[PBEsol] CdGePSb [R3m, no. 160] (remark: without LO-TO splitting): highest-frequency Γ mode without LO–TO splitting = 287 cm⁻¹
[WC] VCo2Si [Fm-3m]: density of states N(E) averaged over approximately E_F ± 0.2 eV = 0.978 states/eV per atom, Fermi-surface average of v_F = 1.854 10⁵ m/s, spin polarization near the Fermi level = 37.81 %, largest on-site spin moment = 0.977 μB